Calculated properties

r2SCAN+rVV10 on rev-vdW-DF2 geometries predicts that an ordered monolayer of the phosphonic acid C18H39O3P (R-PO(OH)2 → RPO3* + H2, R = octadecyl) on clean aluminum (111) surface (remark: this kind of calculation missed its lab check; at one density or more, the molecules pull a cation off the surface, and may etch it) has a packing density with the lowest energy per molecule (out of 3.63, 4.15 and 4.84) of 4.84 molecules/nm².

r2SCAN+rVV10 predicts that the band of the antisymmetric stretch of H bonded to Mo and Si (mixed with the symmetric stretch of H bonded to Mo and Si; one mode per cell) at the reacting site before the step SiH2* → SiH* + H* (earlier: SiH4 dissociates at its bond to H, then the fragment gives H to the face) on pristine Mo(110) (in-plane cell area of 1.1 nm²) (remark: not checked against measurements) has an infrared intensity (per cell, field normal to the surface) of 1.0 km/mol.

r²SCAN predicts that a N vacancy next to Ti replacing Si in β-Si3N4 (P6_3/m) (charge +3, on the N site with 3 Si at 1.73 Å, atom: Si with 3 N at 1.66 Å, 2.4 Å from the defect) has a Bader charge of Si (ground state) of 2.96 e and a change in the Bader charge of Si (from the perfect crystal) of -0.12 e.

rev-vdW-DF2 predicts that the band of the antisymmetric Ru-C stretch of C bonded to O and Ru (mixed with the skeletal bend at C bonded to three C and Ru; the higher in wavenumber of 2 such; one mode per cell) at the reacting site after the step Ru(dmbd)(CO)3 → Ru(dmbd)(CO)2* + CO (dmbd = 2,3-dimethylbutadiene) on hydroxylated α-Al2O3(0001) surface with 15.3 bridging OH groups per nm² (in-plane cell area of 1.4 nm²) (remark: the product may have lower forms) has a mean length of the stretching bonds of 1.884 Å.

transition-state theory on r2SCAN+rVV10 predicts that the reaction Se (adatom) + Si (top layer) → Se (top layer) + Si (adatom) (an adatom's exchange into the top layer) on clean Si0.75Ge0.25(001)-(2×1) strained to Si (−1.0%) (A = 2.36 nm² per surface cell) (remark: not checked against measurements; a bare dimer is flat rather than buckled in some state; one random arrangement of the alloy) has a log10 of the rate constant of crossing the barrier in s⁻¹ (400 °C) of 0.5, a log10 of the rate constant of crossing the barrier in s⁻¹ (600 °C) of 3.4, a log10 of the rate constant of crossing the barrier in s⁻¹ (800 °C) of 5.2 and a log10 of the rate constant of crossing the barrier in s⁻¹ (1000 °C) of 6.4.

r²SCAN predicts that cubic zinc-blende AlN with 8.33% of the cations substituted by Sr and 8.33% by Si (0 GPa, Al40Sr4Si4N48 quasirandom supercell, single configuration) (remark: not checked against measurements) has an energy relative to the wurtzite phase of 27.1 meV per formula unit.

r2SCAN ΔSCF on r2SCAN+rVV10 geometries predicts that a surface In atom (bonded to 5 O, and to N of the adsorbate; 0.9 Å below the adsorbate-free surface's top heavy atom) beside intact adsorbed aniline on clean bixbyite In2O3(111) surface (0.56 nm⁻² coverage) has a core-level In 3d5/2 binding-energy shift (relative to the substrate's own line) of -0.12 eV, an initial-state part of the In 3d5/2 shift (relative to the substrate's own line) of -0.18 eV and a final-state (screening) part of the In 3d5/2 shift (relative to the substrate's own line) of 0.06 eV.

binary-encounter-Bethe (BEB) theory on G0W0 levels//ωB97X-D3(BJ) predicts that gaseous ScH2(OH) (name: dihydrido(hydroxo)scandium) (remark: not checked against measurements) has a total electron-impact ionization cross section at 10 eV of 0.0518 Å², a total electron-impact ionization cross section at 12 eV of 0.641 Å², a total electron-impact ionization cross section at 15 eV of 1.87 Å², a total electron-impact ionization cross section at 20 eV of 3.56 Å², a total electron-impact ionization cross section at 30 eV of 5.50 Å² and a total electron-impact ionization cross section at 50 eV of 6.87 Å².

rev-vdW-DF2 predicts that the band of the Si-O stretch of OH bonded to Si (one mode per cell) at the reacting site after the step Hf-O-H* + Ti(OMe)4 → Hf-O-Ti(OMe)3* + MeOH (earlier: HfCl4 binds at O-H and loses Cl as HCl, then H2O replaces the grafted group's Cl with OH, releasing HCl (three times)) on α-cristobalite SiO2(101) with 4.9 single silanols per nm² (1.6 nm² cell) (remark: the product may have lower forms) has a mean length of the stretching bonds of 1.629 Å.

HISS gives an Al vacancy in AlAs (total spin moment of 3 μB in the 0 charge state and 2 μB in the -1 charge state) (remark: the spin is unsure; such values missed their lab check) a vertical emission energy if radiative (electron capture at charge 0) of 1.05 eV, a vertical photoionization energy (electron release from charge -1) of 1.73 eV, a vertical emission energy if radiative (hole capture at charge -1) of 0.65 eV and a vertical photoionization energy (hole release from charge 0) of 1.33 eV.

PBE0-D3(BJ) on r2SCAN+rVV10 geometries predicts that the reaction Si-C + H2S → Si-SH + H-C of one molecule with one Si-C bond in amorphous silicon oxycarbide with 9% C and no H (modelled as Si42C10O64) (at one 2.05 Å bond picked for a low transition state, with the attacked Si bonded to 2 O and 2 C, and the leaving C to 4 Si at angles of 100°, 101° and 113° to the bond) (remark: not checked against measurements; the glass is a bond-switching model) has an energy of the molecule beside the bond before it reacts (relative to the free gas and the empty glass) of -0.49 eV.

r2SCAN-D4//ωB97X-D3(BJ) predicts that the protolysis reaction GaF3(g) + (CH3)2NNH2(g) → Ga(CH3N(CH3)NH)F2(g) + HF(g) has a reaction enthalpy at 298 K of 29.1 kJ/mol.

DFT-LDA predicts that Hf0.5Zr0.5O2 (polar orthorhombic, No. 29) doped with Mg and Ta on 6.25% and 12.5% of the cation sites respectively (0 GPa, Hf13Zr13Ta4Mg2O64 quasirandom supercell, single configuration) (remark: not checked against measurements) has a mean optical permittivity of 5.36.

r2SCAN+rVV10 gives a C atom (bonded to 3 H and C) of intact adsorbed Si(nPr)(OMe)3 on bare Ru(0001) surface (0.63 nm⁻² coverage) a shortest bond length C-H of 1.09 Å, a longest bond length C-H of 1.10 Å, a bond length C-C of 1.52 Å and a height above the adsorbate-free surface's top heavy atom of 3.6 Å.

HSE06 on r2SCAN geometries predicts that a Ga atom (bonded to 4 O; 3.86 Å from the defect) at an O vacancy holding one H (charge +1; as H on metal; the missing O was bonded to 1 In, 1 Ga and 1 Zn; nearest metals Ga at 1.7 Å, In at 2.3 Å, Zn at 2.4 Å, In at 3.3 Å and Zn at 3.3 Å) in amorphous In-Ga-Zn-O (In:Ga:Zn = 2:1:2) (remark: such values missed their lab check; a learned potential made the glass) has a quadrupole coupling C_Q of ⁷¹Ga of 28.0 MHz.

r2SCAN+rVV10 predicts that the etch step (*Si)2(*SiCl)SnCl + Cl2(g) → (*Si)2SnCl2 + *SiCl2 (Cl2 breaking the Sn-Si dimer bond; Sn in place of the reacting Si atom) on Cl-Si(100) surface (2×1, 1 Cl on each dimer atom) (simulation cell of 1.18 nm²) (remark: this method missed its lab check on barriers; a lower path may exist; a spin crossing wasn't calculated; a state is metallic, and so sensitive to the k-mesh; its electronic state is in doubt) has an activation barrier (from the adsorbed state) of 0.87 eV, a transition-state energy (relative to the separated reactants) of 0.62 eV and an overall barrier (largest rise from any state to a later one) of 0.87 eV.

PBEsol ΔSCF on HSE06 geometries gives an N atom (bonded to 1 Al at 1.93 Å, 1 Si at 1.97 Å and 3 Ga at 1.97 to 2.31 Å; bonded to the added Si; 3.6 Å into the Al0.25Ga0.75N from the interface at the metal face (0001) of Al0.25Ga0.75N) at a Ga dangling bond (backed by three N) with Si in place of the Ga (charge +2; 1.6 Å into the Al0.25Ga0.75N from the interface at the metal face (0001) of Al0.25Ga0.75N) in a stack of SiO2 on polar-face Al0.25Ga0.75N (remark: atoms' shifts narrowly missed their lab check; one small model of the interface) a core-level N 1s binding-energy shift (relative to the mean line inside the Al0.25Ga0.75N without the defect) of 1.38 eV, an initial-state part of the N 1s shift (relative to the mean line inside the Al0.25Ga0.75N without the defect) of 1.42 eV and a final-state (screening) part of the N 1s shift (relative to the mean line inside the Al0.25Ga0.75N without the defect) of -0.04 eV.

rev-vdW-DF2 predicts that a single Nb adatom on bare AlN(10-10) (remark: the same calculation in r2SCAN+rVV10 missed its lab check on barriers; assumes that the spin changes freely along the path; functionals disagree on its spin) has a hopping diffusion barrier in the easiest direction of 0.708 eV and a hopping diffusion barrier in the second easiest direction of 2.698 eV.

PBE0-D3(BJ)//ωB97X-D3(BJ) gives the gas-phase dissociative ionization e⁻ + S(NEtMe)2 → S(NEtMe)⁺ + NEtMe + 2 e⁻ (remark: not checked against measurements) a thermochemical threshold energy at 0 K of 9.58 eV.

r²SCAN predicts that B on Si's site next to C on Si's site in 4H-SiC (P63mc) (4H polytype, charge +1, on the Si site with 4 C at 1.88 to 1.89 Å, atom: C with 4 C at 1.50 to 1.86 Å, part of the defect) has a Bader charge of C (ground state) of 0.05 e.

r2SCAN+rVV10 gives a 6-layer MoS2 film with layer sequence AbA CaC AbA BcB AbA BcB (stacking written from the bottom layer up, anion sites capitalized) (remark: not checked against measurements) a valence band maximum relative to the vacuum above (at Γ) of -5.540 eV, a share of the valence band maximum on layer 1 from the bottom of 1 %, a share of the valence band maximum on layer 2 from the bottom of 7 %, a share of the valence band maximum on layer 3 from the bottom of 25 %, a share of the valence band maximum on layer 4 from the bottom of 39 % and a share of the valence band maximum on layer 5 from the bottom of 23 %.

PBEsol on HSE06 geometries predicts that Y replacing Hf next to Ta replacing Hf in baddeleyite-type HfO2 (spin-1/2 center with charge -1 and roughly C1 symmetry) has a net spin on all the Hf atoms of 0.16 electrons, a net spin on all the O atoms of 0.30 electrons, a net spin on all the Ta atoms of 0.55 electrons and a net spin on all the Y atoms of 0.00 electrons.

TASK predicts that interstitial O near the interface of amorphous Al2O3 on amorphous InGaZnO4 (4.4 Å into the amorphous InGaZnO4 from interface 1, bonded to 2 O at charge +2, bonded to 2 Ga + 1 Zn at charge -2) (remark: one site in one model; includes a wider rearrangement of the stack; the defect moves or rebonds away from this site; not converged with the cell's size; the same calculation in HSE06 missed its lab check) has an effective correlation energy U (charge -1) of -0.02 eV.

harmonic transition-state theory on r2SCAN+rVV10//rev-vdW-DF2 predicts that the reaction Si2Cl6* → 2 SiCl3* on Si-terminated CoSi2(111) precovered with 2.7 Me-amd per nm² (1.49 nm² cell, Me-amd: N,N'-dimethylacetamidinate) (remark: the same calculation in rev-vdW-DF2 missed its lab check on clean surfaces' barriers; the layer has a lower arrangement that the search missed; the barrier may be too low, as DFT didn't follow the whole path; may be too fast, as any rise to the separated fragments isn't counted) has a log10 of the forward rate constant in s⁻¹ (200 °C) of 1.3, a log10 of the forward rate constant in s⁻¹ (300 °C) of 3.5, a log10 of the forward rate constant in s⁻¹ (400 °C) of 5.1 and a log10 of the reaction probability per collision from the gas (300 °C, if the layer doesn't block it) of -8.0.